First-principles data

Task: estimate the PBE result for Zn₂Mg₅O₇ (space group C2/m) (-1.5% biaxial strain in the (100) plane).
Answer: strain energy Es 4.994 meV per atom and average in-plane stress (tensile positive) -5.329 GPa

Q: What does PBEsol give for InNi₆As (space group P4/mmm) (+2.4% biaxial strain in the (100) plane)?
A: The strain energy Es is 7.982 meV per atom and the average in-plane stress (tensile positive) is 4.485 GPa.

Task: estimate the PBE result for cristobalite-like BPO₄ (-2% biaxial strain in the (001) plane).
Answer: strain energy Es 3.055 meV per atom and average in-plane stress (tensile positive) -1.776 GPa

Q: What does MACE-MPA-0 (machine-learned potential) give for Mg2CdZnO4 (space group Pm) (+1.6% biaxial strain in the (001) plane)?
A: The strain energy Es is 2.983 meV per atom and the average in-plane stress (tensile positive) is 2.241 GPa.

Q: What does MACE-MPA-0 (machine-learned potential) give for fluorite-type NiSi₂ (+1.5% biaxial strain in the (001) plane, other dimensions held)?
A: The strain energy Es is 6.186 meV per atom and the average in-plane stress (tensile positive) is 4.671 GPa.

Task: estimate the CHGNet 0.3.0 (machine-learned potential) result for WGe₂ (space group I4/mmm) (+0.5% biaxial strain in the (100) plane).
Answer: strain energy Es 0.429 meV per atom and average in-plane stress (tensile positive) 0.859 GPa

Task: estimate the r2SCAN result for cubic TaKO₃ (+0.8% biaxial strain in the (111) plane).
Answer: strain energy Es 1.756 meV per atom and average in-plane stress (tensile positive) 3.017 GPa

Q: What does rev-vdW-DF2 give for CdGeSb₂Se₅ (space group P3m1) (-0.5% biaxial strain in the (0001) plane)?
A: The strain energy Es is 0.443 meV per atom and the average in-plane stress (tensile positive) is -0.453 GPa.

Q: What does SCAN give for ordered Mg₀.₇₅Zn₀.₂₅O (space group Pm3̄m) (+1.6% biaxial strain in the (001) plane)?
A: The strain energy Es is 4.532 meV per atom and the average in-plane stress (tensile positive) is 5.179 GPa.

Q: What does PBEsol give for ordered Mg₀.₂Zn₀.₈S (space group R3m) (-3.6% uniaxial strain along [11-20], other dimensions held)?
A: The strain energy Es is 10.37 meV per atom and the longitudinal stress in uniaxial tension (+) or compression (−) is -4.519 GPa.

Q: What does PET-OMAD-S (machine-learned potential) give for cubic CdTe (+1% biaxial strain in the (110) plane)?
A: The strain energy Es is 1.430 meV per atom and the average in-plane stress (tensile positive) is 0.668 GPa.

Task: estimate the PET-OMAD-S+D3(BJ) (machine-learned potential) result for BiI₃ (space group P3̄) (+2.4% biaxial strain in the (0001) plane).
Answer: strain energy Es 3.643 meV per atom and average in-plane stress (tensile positive) 0.558 GPa

Q: What does PBEsol give for PbSiGe₂ (space group P3m1) (-1.6% uniaxial strain along [1-100])?
A: The strain energy Es is 1.839 meV per atom and the longitudinal stress in uniaxial tension (+) or compression (−) is -1.311 GPa.

Task: estimate the rigid-ion Morse (force field) result for bunsenite (NiO) (+2.4% biaxial strain in the (001) plane) (remark: not the ground state).
Answer: strain energy Es 11.28 meV per atom and average in-plane stress (tensile positive) 7.652 GPa

Task: estimate the PET-MAD-S 1.6 (machine-learned potential) result for alpha-Ti (space group P6₃/mmc) (+1% biaxial strain in the (0001) plane).
Answer: strain energy Es 2.232 meV per atom and average in-plane stress (tensile positive) 2.041 GPa

Task: estimate the PET-OMat-S (machine-learned potential) result for ordered CoGa₀.₅Al₀.₅ (space group P4/mmm) (+2% uniaxial strain along [110]).
Answer: strain energy Es 3.224 meV per atom and longitudinal stress in uniaxial tension (+) or compression (−) 4.455 GPa

Q: What does PET-OMat-S (machine-learned potential) give for NiCoGeSi (space group P2₁) (+1.2% uniaxial strain along [100])?
A: The strain energy Es is 0.807 meV per atom and the longitudinal stress in uniaxial tension (+) or compression (−) is 1.769 GPa.

Q: What does PBEsol give for B20 CoSi (space group P213) (+1.2% biaxial strain in the (001) plane)?
A: The strain energy Es is 3.975 meV per atom and the average in-plane stress (tensile positive) is 5.037 GPa.

Q: What does PBE give for K2PtBr4 (space group P4/mmm) (+2.4% biaxial strain in the (001) plane, other dimensions held)?
A: The strain energy Es is 3.023 meV per atom and the average in-plane stress (tensile positive) is 0.572 GPa.

Task: estimate the PET-OMat-S (machine-learned potential) result for ZnMg₂O₃ (space group P3̄m1) (+2% biaxial strain in the (0001) plane).
Answer: strain energy Es 8.225 meV per atom and average in-plane stress (tensile positive) 6.513 GPa

Q: What does PBEsol give for GeSiCSn (space group Pmn2₁) (-2% uniaxial strain along [001])?
A: The strain energy Es is 2.787 meV per atom and the longitudinal stress in uniaxial tension (+) or compression (−) is -2.332 GPa.

Q: What does MACE-MPA-0 (machine-learned potential) give for willemite-II Si₃N₄ (space group I4̄3d) (-1.2% uniaxial strain along [111])?
A: The strain energy Es is 2.241 meV per atom and the longitudinal stress in uniaxial tension (+) or compression (−) is -6.174 GPa.

Q: What does PBE give for MgZn2O3 (space group Cm) (+0.8% uniaxial strain along [100])?
A: The strain energy Es is 0.250 meV per atom and the longitudinal stress in uniaxial tension (+) or compression (−) is 0.930 GPa.

Task: estimate the SevenNet-l3i5 (machine-learned potential) result for CoPt3Ge4 (space group Pm) (+2.25% biaxial strain in the (001) plane).
Answer: strain energy Es 6.095 meV per atom and average in-plane stress (tensile positive) 2.628 GPa